Calculated properties

PtAl3 in R-3m was studied in GGA-PBEsol, where its energy of formation equals -0.41 eV/atom. Within PET-MAD-S 1.6 (machine-learned potential), trigonal K$_2$AgCl$_3$ in P$\bar{3}$m1, No. 164 is found to have an energy of formation of -1.70 eV/atom. rhombohedral AsSbSeTe$_2$ in R3m, No. 160 was studied in GGA-PBE (remark: doubtful: it includes the strain energy of another functional's geometry), where its energy of formation equals -0.10 eV/atom. trigonal In$_4$Al$_2$AsSb$_5$ in P3m1, No. 156 was studied in GGA-PBEsol, where its energy of formation equals -0.07 eV/atom. Within GGA-PBEsol, WMo in Cmmm is found to have an energy of formation of -0.01 eV/atom. Within SevenNet-0 (machine-learned potential), trigonal Na$_2$PO$_8$Br in P3, No. 143 is found to have an energy of formation of -0.93 eV/atom. Within PET-OMAD-S (machine-learned potential), trigonal SnNbGe$_2$ in P3m1, No. 156 is found to have an energy of formation of 0.52 eV/atom. trigonal TaVCN in P31m, No. 157 was studied in GGA-PBEsol, where its energy of formation equals -0.75 eV/atom. Within vdW-DF-cx, monoclinic In$_3$GaN$_4$ in Cm, No. 8 (remark: doubtful: it includes the strain energy of another functional's geometry) is found to have an energy of formation of -0.24 eV/atom. orthorhombic Ni$_5$In$_2$As in Pbam, No. 55 was studied in GGA-PBE, where its energy of formation equals -0.10 eV/atom. orthorhombic TiMo in Cmmm, No. 65 was studied in PET-OMat-S (machine-learned potential), where its energy of formation equals -0.08 eV/atom. Within GGA-PBEsol, η2-AlCu (relaxed from C2/m) is found to have an energy of formation of -0.23 eV/atom. As measured, AlCu (C2/m) has a formation enthalpy of -39.9 kJ/mol (η2).